Simulation summary

zinc-blende Si$_{0.5}$Ge$_{0.5}$, V$_\text{Si}$, an ordered alloy, charge +1, spin 1/2, about C3v symmetry, nucleus: Si with 4 Ge at 2.40 to 2.41 Å, 9.82 Å from the atom with the most spin, mean of 3 alike; r²SCAN on HSE06 geometries (remark: sensitive to the k-mesh); net spin on the atom (in its Voronoi cell): 0.006 electrons
4H-SiC (space group P6$_3$mc, no. 186), O$_\text{i}$, 4H polytype, charge +1, spin 1/2, about Cs symmetry, nucleus: Si with 1 O at 1.76 Å and 3 C at 1.83 to 1.86 Å, 2.55 Å from the atom with the most spin, mean of 2 alike; DD-PBE0 on HSE06 geometries; net spin on the atom (in its Voronoi cell): 0.008 electrons
Si, Zr$_\text{i}$, charge 0, spin 1, about C3v symmetry, nucleus: Si with 4 Si at 2.31 to 2.47 Å and 1 Zr at 2.53 Å, 2.53 Å from the atom with the most spin, mean of 3 alike; DD-PBE0 on HSE06 geometries (remark: the ground state is unsure; not fully relaxed); net spin on the atom (in its Voronoi cell): 0.052 electrons
baddeleyite (ZrO$_2$), Ti$_\text{Zr}$, charge +2, spin 1, about C1 symmetry, nucleus: Ti with 7 O at 1.89 to 2.17 Å, part of the defect, 2.11 Å from the atom with the most spin; DD-PBE0 on HSE06 geometries (remark: a lower, rearranged state exists); net spin on the atom (in its Voronoi cell): -0.059 electrons
alpha-quartz SiO$_2$, F$_\text{i}$-Al$_\text{Si}$ associate, charge -1, spin 1/2, about C1 symmetry, nucleus: F with 1 Si at 1.75 Å and 1 O at 1.99 Å, part of the defect, 1.99 Å from the atom with the most spin; r²SCAN on HSE06 geometries; net spin on the atom (in its Voronoi cell): 0.254 electrons
beta-Ga$_2$O$_3$ (space group C2/m, no. 12), Ni$_\text{Ga}$, charge -1, spin 1, on the Ga site with 6 O at a mean 2.00 Å, about Cs symmetry, nucleus: Ni with 6 O at 2.01 to 2.14 Å, part of the defect and with the most spin; PBEsol on HSE06 geometries; net spin on the atom (in its Voronoi cell): 1.575 electrons
monoclinic HfO$_2$ (space group P2$_1$/c, no. 14), N$_\text{O}$-Al$_\text{Hf}$ associate, charge +3, spin 1/2, on the O site with 3 Hf at a mean 2.08 Å, about C1 symmetry, nucleus: Hf with 7 O at 2.02 to 2.38 Å, 3.36 Å from the atom with the most spin; PBEsol on HSE06 geometries; net spin on the atom (in its Voronoi cell): 0.006 electrons
β-Si$_3$N$_4$, Y$_\text{Si}$, charge -2, spin 1/2, about Cs symmetry, nucleus: Si with 4 N at 1.72 to 1.73 Å, 7.39 Å from the atom with the most spin; r²SCAN on HSE06 geometries (remark: this charge is never the stable one); net spin on the atom (in its Voronoi cell): 0.004 electrons
anatase TiO2 (space group I41/amd), Sn on Ti's site, charge +1, spin 1/2, about C2v symmetry, nucleus: O with 3 Ti at 1.92 to 1.99 Å, 2.71 Å from the atom with the most spin, mean of 4 alike; r²SCAN on HSE06 geometries; net spin on the atom (in its Voronoi cell): 0.055 electrons
Si$_2$N$_2$O (space group Cmc2$_1$, no. 36), V$_\text{N}$-F$_\text{O}$ associate, charge -1, spin 1/2, about C1 symmetry, nucleus: Si with 3 N at 1.75 to 1.77 Å and 1 Si at 2.51 Å, 2.51 Å from the atom with the most spin; r²SCAN on HSE06 geometries; net spin on the atom (in its Voronoi cell): 0.182 electrons
hafnon (HfSiO$_4$), H$_\text{i}$-V$_\text{O}$ associate, charge 0, spin 1/2, about Cs symmetry, nucleus: Si with 4 O at 1.62 Å, 7.27 Å from the atom with the most spin; PBEsol on HSE06 geometries (remark: this charge is never the stable one); net spin on the atom (in its Voronoi cell): 0.004 electrons
GaP, Ga$_\text{i}$, charge +2, spin 1/2, about Td symmetry, nucleus: Ga with 4 P at 2.41 Å and 6 Ga at 2.87 Å, part of the defect and with the most spin; DD-PBE0 on HSE06 geometries; net spin on the atom (in its Voronoi cell): 0.212 electrons